LiPSe2 [C2/m] by PBE+D3(BJ) -> heat of formation -0.5 eV per atom